{"compound": "Ag1 Cl6 Cs2 Ir1", "space_group": "P-3m1", "method": "mBJ", "hole effective mass m_h* harmonically averaged over directions [m0]": 3.078}